Compound	Symmetry	System	Theory	Remark	Result
anatase (TiO2)	-	substitutional Y on the Ti site (YTi), charge 0, spin 1/2, about C2v symmetry, nucleus: O with 3 Ti at 1.91 to 2.00 Å, 2.67 Å from the atom with the most spin, mean of 4 alike	r2SCAN on HSE06 geometries	a lower, rearranged state exists	net spin on the atom (in its Voronoi cell) 0.046 electrons
HfO2	Pca21	F on O's site next to interstitial H, charge -1, spin 1/2, on the O site with 3 Hf at a mean 2.10 Å, about C1 symmetry, nucleus: Hf with 1 H at 1.98 Å, 6 O at 2.07 to 2.58 Å and 1 F at 2.54 Å, with the most spin	DD-PBE0 on HSE06 geometries	this charge is never the stable one; the electron may be partly the host's own	net spin on the atom (in its Voronoi cell) 0.265 electrons
HfZrO4	Pc	F on O's site next to Ga on Hf's site, polar orthorhombic phase, Hf and Zr in alternate (001) planes, charge +1, spin 1/2, on the O site with 2 Hf and 1 Zr at a mean 2.11 Å, about C1 symmetry, nucleus: F with 1 Hf at 2.08 Å and 1 Zr at 2.21 Å, part of the defect, 2.66 Å from the atom with the most spin	r2SCAN on HSE06 geometries	a lower, rearranged state exists	net spin on the atom (in its Voronoi cell) 0.004 electrons
α-Al2O3	R-3c, No. 167	complex formed by an interstitial Cu atom and substitutional Ga on the Al site (Cu_i–Ga_Al), charge +2, spin 1/2, about C1 symmetry, nucleus: Cu with 6 O at 1.90 to 2.04 Å and 2 Al at 2.24 to 2.25 Å, part of the defect and with the most spin	HSE06	-	net spin on the atom (in its Voronoi cell) 0.705 electrons; net s spin on the atom (in its PAW sphere) 0.006 electrons; net p spin on the atom (in its PAW sphere) -0.004 electrons; net d spin on the atom (in its PAW sphere) 0.710 electrons
gallium arsenide (GaAs)	-	interstitial Ti atom (Ti_i), charge +2, spin 1, about C3v symmetry, nucleus: Ga with 4 As at 2.38 to 2.56 Å and 1 Ti at 2.66 Å, 2.66 Å from the atom with the most spin, mean of 3 alike	HSE06	-	net spin on the atom (in its Voronoi cell) 0.021 electrons; net s spin on the atom (in its PAW sphere) -0.005 electrons; net p spin on the atom (in its PAW sphere) -0.003 electrons; net d spin on the atom (in its PAW sphere) 0.018 electrons
4H-SiC	P63mc, No. 186	complex formed by substitutional vanadium on the Si site and substitutional Cl on the C site, 4H polytype, charge +1, spin 3/2, on the quasi-cubic site of C and the quasi-cubic site of Si, about Cs symmetry, nucleus: Si with 4 C at 1.85 to 1.93 Å, 2.69 Å from the atom with the most spin	r2SCAN on HSE06 geometries	-	net spin on the atom (in its Voronoi cell) 0.018 electrons
ZrSiO4	I41/amd, No. 141	complex formed by substitutional Y on the Zr site and substitutional P on the Si site (YZr–PSi), charge +1, spin 1/2, about Cs symmetry, nucleus: Y with 8 O at 2.20 to 2.50 Å, part of the defect, 2.5 Å from the atom with the most spin	HSE06	-	net spin on the atom (in its Voronoi cell) -0.005 electrons; net s spin on the atom (in its PAW sphere) -0.001 electrons; net p spin on the atom (in its PAW sphere) -0.002 electrons; net d spin on the atom (in its PAW sphere) -0.006 electrons
zinc-blende InP	F-43m	Sn on In's site next to a vacancy of P, charge +1, spin 1/2, about Cs symmetry, nucleus: P with 3 In at 2.56 to 2.57 Å and 1 Sn at 2.61 Å, 4.91 Å from the atom with the most spin, mean of 2 alike	HSE06	this charge is never the stable one	net spin on the atom (in its Voronoi cell) 0.051 electrons; net s spin on the atom (in its PAW sphere) 0.006 electrons; net p spin on the atom (in its PAW sphere) 0.024 electrons
monoclinic ZrO2	-	complex formed by substitutional Ta on the Zr site and substitutional Mg on the Zr site (TaZr–MgZr), charge -2, spin 1/2, about C1 symmetry, nucleus: Zr with 7 O at 2.07 to 2.26 Å, 3.47 Å from the atom with the most spin	HSE06	-	net spin on the atom (in its Voronoi cell) 0.014 electrons; net s spin on the atom (in its PAW sphere) 0.002 electrons; net d spin on the atom (in its PAW sphere) 0.010 electrons
β-Ga2O3	C2/m, No. 12	complex formed by substitutional Zn on the Ga site and substitutional F on the O site (ZnGa–FO), charge +1, spin 1/2, on the Ga site with 4 O at a mean 1.84 Å and the O site with 3 Ga at a mean 1.91 Å, about C1 symmetry, nucleus: Zn with 3 O at 1.86 to 1.96 Å and 1 F at 2.02 Å, part of the defect, 1.96 Å from the atom with the most spin	HSE06	-	net spin on the atom (in its Voronoi cell) 0.002 electrons; net s spin on the atom (in its PAW sphere) -0.003 electrons; net p spin on the atom (in its PAW sphere) -0.005 electrons; net d spin on the atom (in its PAW sphere) 0.009 electrons
Si2N2O	Cmc21	Cr on Si's site, charge 0, spin 1, about C1 symmetry, nucleus: Si with 1 O at 1.62 Å and 3 N at 1.71 to 1.73 Å, 3.0 Å from the atom with the most spin	PBEsol on HSE06 geometries	-	net spin on the atom (in its Voronoi cell) 0.008 electrons
hexagonal La2O3	P-3m1, No. 164	complex formed by an O vacancy defect and substitutional Al on the La site (VO–AlLa), charge -1, spin 1/2, on the O site with 4 La at a mean 2.39 Å, about Cs symmetry, nucleus: La with 7 O at 2.36 to 2.77 Å, 4.01 Å from the atom with the most spin, mean of 2 alike	PBEsol on HSE06 geometries	-	net spin on the atom (in its Voronoi cell) 0.004 electrons
wurtzite ZnO	P63mc	Ag on Zn's site next to Mg on Zn's site, charge +1, spin 1, about C1 symmetry, nucleus: Ag with 4 O at 2.08 to 2.13 Å, part of the defect and with the most spin	PBEsol on HSE06 geometries	-	net spin on the atom (in its Voronoi cell) 0.500 electrons
diamond (C)	-	Zn on a lattice site (ZnC), charge +1, spin 3/2, about Td symmetry, nucleus: C with 4 C at 1.53 to 1.54 Å, 3.72 Å from the atom with the most spin, mean of 12 alike	r2SCAN on HSE06 geometries	-	net spin on the atom (in its Voronoi cell) 0.010 electrons
gallium nitride (GaN)	-	complex formed by substitutional Mg on the Ga site and substitutional F on the N site (MgGa–FN), charge 0, spin 1/2, about C1 symmetry, nucleus: F with 1 Mg at 1.99 Å and 2 Ga at 2.02 to 2.03 Å, part of the defect, 2.69 Å from the atom with the most spin	HSE06	this charge is never the stable one	net spin on the atom (in its Voronoi cell) 0.128 electrons; net s spin on the atom (in its PAW sphere) 0.012 electrons; net p spin on the atom (in its PAW sphere) 0.034 electrons
alpha-quartz SiO2	-	complex formed by substitutional Zr on the Si site and substitutional B on the Si site (ZrSi–BSi), charge 0, spin 1/2, about C1 symmetry, nucleus: Si with 4 O at 1.60 to 1.61 Å, 4.3 Å from the atom with the most spin	PBEsol on HSE06 geometries	-	net spin on the atom (in its Voronoi cell) 0.001 electrons